Compound	Case	Method	Remark	E_vac − E_VBM [eV]
Hf2Ti2S4TeSe3	two-dimensional structure, +1.5% uniaxial strain along a shortest lattice vector	revPBE	doubtful	5.38
NiIBr	two-dimensional structure, +4% biaxial strain in its plane	HSEsol	doubtful	6.47
HfTiS2Se2	two-dimensional structure, -1.6% biaxial strain in its plane	DFT-r2SCAN	-	5.73
In4Te2SeS	two-dimensional structure, +1.5% uniaxial strain along a shortest lattice vector, other dimensions held	DFT (LDA)	doubtful	5.56
BiSbSe3	two-dimensional structure, +2% uniaxial strain along a shortest lattice vector	DFT (LDA)	doubtful	5.97
Bi2AlSbTe6	sheet	DFT-PBEsol	doubtful	4.89
HfSTe	two-dimensional structure, +1% biaxial strain in its plane	DFT-PBE	-	4.63
Ge2PtS3Se3	two-dimensional structure	DFT-r2SCAN	doubtful	5.77
MoSSe	sheet	DFT-PBE	doubtful	6.03
Bi3ScSe3Te3	two-dimensional structure	DFT-r2SCAN	doubtful	6.05
GaSe	sheet, on the lattice of GaTe	DFT-PBE	-	5.69
ZnSnBr6	two-dimensional structure	DFT (LDA)	-	7.09
cadmium difluoride	two-dimensional structure, +1% biaxial strain in its plane	DFT-HSE06	-	10.23
PtSSe	two-dimensional structure	DFT-r2SCAN	doubtful	5.88
Nb2MoS4Se2	sheet	DFT-PBEsol	doubtful	5.92
MoSeTe	sheet	rSCAN	doubtful	5.11
aurous bromide	two-dimensional structure, +6% uniaxial strain in its plane, at right angles to a shortest lattice vector, other dimensions held	DFT-PBEsol	-	5.34
dibismuth triselenide	two-dimensional structure	DFT-HSE06	-	6.36
GeSnSSe3	sheet	DFT-PBE	doubtful	5.91
SnGeSb4Te8	two-dimensional structure, -1.6% uniaxial strain in its plane, at right angles to a shortest lattice vector	PBE+D3(BJ)	doubtful	4.79
SnGeSe4	sheet	DFT (LDA)	-	6.03
SnPtS4	two-dimensional structure, +1% biaxial strain in its plane	DFT-PBEsol	-	6.31
HfSSe	two-dimensional structure	DFT-PBE	doubtful	5.80
TaNbSe2S2I4	two-dimensional structure, +1.5% uniaxial strain in its plane, at right angles to a shortest lattice vector	HSE06@PBE	-	5.39